We ran r2SCAN on SnPd12Mg3 (space group No. 123) and found that its color coordinate L* is 82, its CIELAB red-green coordinate a* is 0.00, its CIELAB yellow-blue coordinate b* is -2 and its chroma C* is 2.